Calculated properties

PBEsol predicts that MnAu5 [P-62m] has a transverse acoustic velocity v_T in polycrystalline form of 1.418 km s⁻¹ and a Debye temperature Θ_D from the average sound velocity of 187.3 K.
LDA gives Al₃P₂As [I-4m2] a transverse acoustic velocity v_T in polycrystalline form of 4.025 km s⁻¹ and a Debye temperature Θ_D from the average sound velocity of 485.0 K.